Calculated properties

Calculations on Ta3AlC2(0001)/Pm(0001) with r2SCAN+rVV10 yield a work of separation (WoS) of 3.09 J/m², a closest atomic contact across the interface of 3.02 angstrom and a work function of Ta3AlC2 minus that of Pm of 1.68 eV.
Calculations on Pbam Y4C5(010) on Fm-3m Mg2Sn(110) with r2SCAN+rVV10 yield a closest atomic contact across the interface of 2.23 angstrom and an interfacial dipole shift of -0.66 eV.